First-principles data

amorphous 10:1:1 indium-gallium-zinc oxide, O atom (neighbours In at 2.13 Å (which has 5 O), In at 2.16 Å (5 O), In at 2.28 Å (6 O), In at 2.42 Å (5 O); 2.72 Å from the defect) at an O vacancy (charge 0; the missing O was bonded to 4 In; nearest metals In at 1.9 Å, In at 2.1 Å, In at 2.3 Å, In at 2.3 Å and In at 3.4 Å) by r2SCAN with half a core hole (remark: such values missed their lab check; a learned potential made the glass) -> shift of the onset of the O K-edge absorption (relative to the same atom without the defect) -0.36 eV, shift of the centroid of the O K-edge absorption (relative to the same atom without the defect) -0.11 eV
dissociation of TaNI2* into TaNI* and I* on N-terminated ε-TaN(10-11) by harmonic transition-state theory on r2SCAN+rVV10//rev-vdW-DF2 (remark: the same calculation in rev-vdW-DF2 missed its lab check on barriers; an earlier saddle may be higher) -> log10 of the forward rate constant in s⁻¹ (200 °C) 11.1, log10 of the forward rate constant in s⁻¹ (300 °C) 11.3, log10 of the forward rate constant in s⁻¹ (400 °C) 11.4, log10 of the backward rate constant in s⁻¹ (300 °C, per site at unit coverages) 10.5
Zr at the coincidence interface of Cu(111) with Ta-terminated WC-type TaN(0001), one solute atom per 0.66 nm², matched at 4:3 surface cells, rotated by 30°, TaN strained by -0.6% and -0.6% by DFT-r2SCAN (remark: not checked against measurements; an idealized interface, with no sites tried inside the TaN; the host has moments that may be an artifact; the conductor would break within itself first) -> free-surface segregation energy from a substitutional site in bulk Cu (negative if bound) (solute on the Cu fracture surface) -0.37 eV
amorphous In-Ga-Zn oxide (In:Ga:Zn = 1:2:1), O atom (bonded to 3 Ga at 1.86 to 1.94 Å), defect-free, quenched sample 1 by HSE06 on r2SCAN geometries (remark: such values missed their lab check; a learned potential made the glass) -> quadrupole coupling C_Q of ¹⁷O 5.04 MHz
amorphous Ga2O3, O atom (bonded to 3 Ga at 1.80 to 1.92 Å) (the higher in coupling of 2 such), defect-free, quenched sample 2 by LAK on r2SCAN geometries (remark: such values missed their lab check; a learned potential made the glass) -> quadrupole coupling C_Q of ¹⁷O 4.56 MHz
ZrSi (space group Cmcm, no. 63), interstitial silicon (Si_i) by DFT-PBEsol (remark: the same calculation in r2SCAN missed its lab check on diffusion in compounds) -> migration barrier (along a) 1.48 eV, activation energy of diffusion, formation plus migration (along a, stoichiometric crystal at 300 °C) 5.91 eV, migration barrier (along c) 2.00 eV, activation energy of diffusion, formation plus migration (along c, stoichiometric crystal at 300 °C) 6.43 eV
fluorite-type ScH2, crystal structure from r2SCAN by HSE06 + Boltzmann transport with a constant mean free path (remark: the same calculation in r2SCAN missed its lab check) -> apparent carrier density from the size of the mean Hall coefficient at 295 K 46.3 ×10²² cm⁻³, Hall mobility at 295 K per nm of mean free path 0.106 cm²/(V s)
(100) face of copper with one arsenic atom incorporated substitutionally in its first atomic layer by BEEF-vdW on rescaled rev-vdW-DF2 geometries (remark: the same calculation in rev-vdW-DF2 missed its lab check on pure metals) -> substitution energy (As taken from gaseous AsH3 minus 3/2 H2, Cu returned to solid Cu) -1.34 eV, segregation energy (from the like site 5.4 Å deep, negative if this site is favored) -0.82 eV
interstitial Zn impurity in carbon-doped silicon oxide (SiCOH) with 2 CH3 per 3 Si, defect charge +2, E_F at mid-gap, mean over cells (lowest-energy site in each) by HSE06 on r2SCAN geometries (remark: not checked against measurements; the glass is a bond-switching model) -> solution energy (against a free Zn atom) 1.82 eV
InP (F-43m) with O on 3.7% of the P sites (7.3×10²⁰ cm⁻³), periodic array of neutral dopants, at the undoped r2SCAN+rVV10 lattice, no spin-orbit coupling by DFT-r2SCAN (remark: not checked against measurements; its carriers are neither clearly free nor bound; the conduction band edge is ill-defined) -> shift on doping of the lowest level into which the conduction band edge splits -1.051 eV, spectral weight of the lowest level into which the conduction band edge splits 36 %, shift on doping of the second-lowest level into which the conduction band edge splits 0.326 eV, spectral weight of the second-lowest level into which the conduction band edge splits 59 %
Rb + Pd system (two neutral atoms in free space), lowest-lying state found, measured from the free-atom dissociation limit by scalar-relativistic PBE0 (remark: not checked against measurements) -> interaction energy (2.2 Å apart) -0.553 eV, interaction energy (2.4 Å apart) -0.992 eV
O vacancy holding two H in amorphous In-Ga-Zn oxide (In:Ga:Zn = 2:3:1), averaged over sites by r2SCAN + transition-state theory (remark: a learned potential made the glass; not checked against measurements) -> log10 of the lowest-barrier hop's rate per second (charge 0, from two H on metals to one H on metal and a hydroxyl, at 100 °C) -4.2, log10 of the lowest-barrier hop's rate per second (charge 0, from two H on metals to one H on metal and a hydroxyl, at 250 °C) 0.8, log10 of the lowest-barrier hop's rate per second (charge 0, from two H on metals to one H on metal and a hydroxyl, at 400 °C) 3.6